First-principles data

hexagonal GaPd2La [P63/mmc], (10-10) surface plane, 11.4 Å thick film by vdW-DF3-opt1 → DOS within ~0.2 eV of E_F 0.588 states/eV per atom
monoclinic NbTi3Ge5Si3 [P2], Ge-site Bi (next to 4 Ge, 1 Nb, 5 Si and 4 Ti), substituted fraction x = 1/15 by optB86b-vdW (remark: doubtful: it includes the strain energy of another functional's geometry) → substitution energy 1.79 eV
wurtz-stannite SnCdAg2S4 by DFT-HSE06 → formation enthalpy -0.44 eV per atom [experiment: SnCdAg2S4 (phase not stated): formation enthalpy -383.3 kJ/mol (298 K)]
monoclinic Pb4SeTe3 [Pm], Pb-site Sb (site 3 of 4), substituted fraction x = 1/16 by MS0 (remark: doubtful: it includes the strain energy of another functional's geometry) → substitution energy 1.31 eV
rhombohedral Zn3CdSe2Te2 [R3m], neutral Se monovacancy (next to 4 Zn), 32-atom supercell, referenced to the pure elements by r2SCAN-L (remark: doubtful: it includes the strain energy of another functional's geometry) → formation energy 3.32 eV
AgAuYMg, slab model of the (110) surface, ~7 Å thick by DFT (LDA) → computed energy gap 0.00 eV
tetragonal Al4Fe5W [P4/mmm], (110) surface plane, 8.1 Å thick film by DFT-PBEsol → workfunction 4.76 eV
AgGaTe2 [R3m], (11-20) surface, 4.4 Å film by DFT-r2SCAN → average nearest-neighbor distance ⟨d_NN⟩ 2.578 Å, z_max − z_min of the slab's atomic positions 3.295 Å, minimum nearest-neighbour distance 2.519 Å
Co2Ni6SiGe3 [Pm] by DFT-HSE06 → DOS within ~0.4 eV of E_F 0.335 states/eV per atom
tetragonal CuCo2Ru [P4/mmm], neutral Ru on the Cu site, 32-atom supercell by DFT-PBEsol → mean outward relaxation of the nearest neighbours around the defect 0.011 Å, largest host-atom relaxation distance 0.017 Å
HfZrBiSb [P-3m1], (11-20) surface, 6.2 Å film by DFT-r2SCAN → workfunction 4.12 eV
trigonal palladium(II) sulfide [P-3m1], neutral Pd monovacancy, in-plane strain: +2% biaxial, plane: (0001), cell size: 36 atoms, μ_Pd at the Pd-rich limit by TPSS (remark: doubtful: it includes the strain energy of another functional's geometry) → formation energy 0.02 eV
monoclinic AgPdLaCa [Pm] by r2SCAN+SOC → volume 26.1 Å3/atom
Hg2Zn5S4Se3 [Cm], neutral Hg-on-S antisite (site 1 of 4), 42-atom cell, from the pure elements by N12 (remark: doubtful: it includes the strain energy of another functional's geometry) → formation energy 4.05 eV
LaAu4 [I4/mmm] by DFT-HSE06 → volume 21.8 Å3/atom
orthorhombic IrRu5Ti6 [Immm], Ti-site Mn (next to 2 Ir and 6 Ru), substituted fraction x = 1/12 by PET-OMat-S (machine-learned potential) → substitution energy 1.24 eV
Sr3Nb2O7 [I4/mmm], neutral Nb interstitial, 24-atom cell by DFT-HSE06 → DOS within ~0.4 eV of E_F 0.194 states/eV per atom
orthorhombic titanium monosilicide [Cmcm], (010) surface plane, 4.7 Å thick film by DFT-PBEsol → E_surf 1.90 J/m^2
CoIrF6 [R-3], Sb substituting for Co, 1 in 4 by DFT-HSE06 (remark: doubtful: it includes the strain energy of another functional's geometry) → substitution energy 1.50 eV
Ba2SnBi2 [P4/mbm], neutral Sn vacancy, 30-atom cell, from the pure elements by DFT-r2SCAN → formation energy 0.13 eV
YInAlN3 [P21], neutral Al vacancy, 36-atom cell by DFT-PBEsol (remark: doubtful) → computed maximum bandgap in the neighbourhood of the Fermi energy 1.230 eV
monoclinic Re2Mo3S10 [Cm], ultrathin sheet, 1 layer thick by HSE06+D3(BJ) → VBM depth below vacuum 4.83 eV
tetragonal Ga4Co5Mg [P4/mmm], (101) surface plane, 11.2 Å thick film by GAM → net magnetic moment μ 0.18 μ_B/atom
Cd6HgS4Se3 [R3m], In substituting for Cd (site 4 of 6), 1 in 18 by r2SCAN+rVV10 (remark: doubtful: it includes the strain energy of another functional's geometry) → substitution energy 0.75 eV
NiAs-type CuSn, Sn-site Pd, with 25% palladium by DFT-r2SCAN → a-axis length 4.094 Å, lattice parameter c 4.880 Å, mean dopant–neighbour distance over the 6 closest atoms 2.640 Å, change in cell volume per atom -4.738 %
monoclinic Pt2Sn2SSe7 [Cm], ultrathin sheet, 1 layer thick by DFT (LDA) → harmonic average of the effective mass of holes over crystal directions 0.433 m0
hexagonal Mn5Si [P-62m], (10-10) surface plane, 14.7 Å thick film by DFT-PBEsol (remark: doubtful) → DOS within ~0.2 eV of E_F 0.908 states/eV per atom, degree of spin polarisation around E_F -7.08 %, highest spin magnetic moment among all atomic sites 2.877 μ_B
hexagonal IrRu3 [P63/mmc], (0001) surface plane, 8.6 Å thick film by HISS → computed energy gap 0.00 eV
cubic barium tin oxide, Ba-site Ti, substituted fraction x = 1/7 by DFT-PBEsol (remark: doubtful: the moment doesn't fit the electron count, so bands are partly filled on this k-mesh) → net spin magnetic moment per cell 1.037 μ_B, highest spin magnetic moment among all atomic sites 0.664 μ_B
Pd3AgTe [P21/m], (010) surface, 9.4 Å film by DFT-PBEsol → DOS within ~0.2 eV of E_F 0.434 states/eV per atom
orthorhombic MoNb3CN2 [Immm], (100) surface plane, 10.9 Å thick film by HISS → workfunction 3.27 eV
monoclinic MoZrS2Te2 [Cm], ultrathin sheet, 1 layer thick by DFT (LDA) → DOS within ~0.2 eV of E_F 0.824 states/eV per atom